Simulation summary

[r²SCAN+D3(BJ)] ZnSnO2 (space group P4mm) (remark: doubtful: it includes the strain energy of another functional's geometry): formation energy = -1.24 eV/atom
[PBEsol] WCrO6, 2D sheet (remark: doubtful: it includes the strain energy of another functional's geometry): formation energy = -1.78 eV/atom
[LDA] TiMo2N3 (space group P-6m2) (remark: doubtful: it includes the strain energy of another functional's geometry): formation energy = -1.19 eV/atom
[PBE] Ga3As2Sb (space group Imm2): formation energy = -0.27 eV/atom
[MACE-MPA-0 (machine-learned potential)] Re3B (space group Cmcm): formation energy = -0.22 eV/atom
[RPBE] AgCu5AlSn (space group R3m): formation energy = 0.00 eV/atom
[MACE-MPA-0 (machine-learned potential)] Pt3In5Al (space group P3m1): formation energy = -0.53 eV/atom
[r²SCAN] HfZrGe2O8 (space group I-4): formation energy = -2.88 eV/atom
[SCAN] Hf2ZrS2Se4 (space group Cm) (remark: doubtful: it includes the strain energy of another functional's geometry): formation energy = -1.59 eV/atom
[PBE] TaHf5 (space group P-62m): formation energy = 0.09 eV/atom
[LDA] Li2SO (space group P63mc): formation energy = -1.34 eV/atom
[r²SCAN] Sc2GaAlO6 (space group P-6m2) (remark: doubtful: it includes the strain energy of another functional's geometry): formation energy = -3.30 eV/atom
[PBEsol] HfTaNbC3 (space group P-3m1), P-3m1 order with 0% unlike pairs (remark: doubtful: it includes the strain energy of another functional's geometry): formation energy = -0.77 eV/atom
[optB86b-vdW] Si6C5Ge (space group Pmm2) (remark: doubtful: it includes the strain energy of another functional's geometry): formation energy = -0.03 eV/atom
[MACE-MPA-0 (machine-learned potential)] CdZnO2 (space group Cm): formation energy = -1.33 eV/atom
[PET-OMat-S (machine-learned potential)] CuGeSTe (space group R3m): formation energy = -0.04 eV/atom
[r²SCAN+rVV10] zirconium titanate (space group P21) (remark: doubtful: it includes the strain energy of another functional's geometry): formation energy = -3.59 eV/atom; vs expt.: ZrTiO4 (Pbcn): formation enthalpy -2024.1 kJ/mol (298 K)
[PET-MAD-S 1.6 (machine-learned potential)] Pt4GePb (space group P-6m2): formation energy = -0.08 eV/atom
[PBE] Cd2ZnS3 (space group P3m1): formation energy = -0.66 eV/atom
[SCAN] cubic perovskite strontium stannate: formation energy = -2.48 eV/atom
[RPBE] Zr3S2Se4 (space group P-3m1) (remark: doubtful: it includes the strain energy of another functional's geometry): formation energy = -1.32 eV/atom
[LAK] WReS4 (space group R3m) (remark: doubtful: it includes the strain energy of another functional's geometry): formation energy = -0.56 eV/atom
[LAK] In5P4As (space group Imm2) (remark: doubtful: it includes the strain energy of another functional's geometry): formation energy = -0.47 eV/atom
[PET-OMAD-S (machine-learned potential)] TiMoS4 (space group P-6m2) (remark: doubtful: it includes the strain energy of another functional's geometry): formation energy = -1.09 eV/atom
[LDA] TiTaGe2 (space group Amm2): formation energy = -0.36 eV/atom
[PET-MAD-S 1.6 (machine-learned potential)] palladium ditelluride (space group Pa-3): formation energy = -0.29 eV/atom; vs expt.: PdTe2 (P-3m1): formation enthalpy -75.75 kJ/mol (298.15 K, solution calorimetry)
[optB88-vdW] SrPbNb2O6 (space group P4/mmm) (remark: doubtful: it includes the strain energy of another functional's geometry): formation energy = -2.80 eV/atom
[MACE-MPA-0 (machine-learned potential)] Ti3Ni3Ge2Si (space group P-6): formation energy = -0.70 eV/atom
[SevenNet-l3i5 (machine-learned potential)] CuBiSe2 (space group P3m1): formation energy = -0.14 eV/atom; vs expt.: CuBiSe2 (phase not stated): formation enthalpy -105.9 kJ/mol (298 K, EMF)
[PBE] ReFeB8 (space group C2/m): formation energy = -0.08 eV/atom
[PET-OMAD-S+D3(BJ) (machine-learned potential)] Cs2Sn2Cl3I3 (space group Pmmm): formation energy = -1.39 eV/atom
[r²SCAN] Al5P2As3 (space group R3m): formation energy = -0.67 eV/atom